We ran DD-RSH-CAM on a F-for-Se substitution (F(Se)) in rock-salt PbSe and found that its closest fluorine–lead distance, charge state +1 is 2.48 Å and its F off-site displacement, q = +1 is 0.84 Å.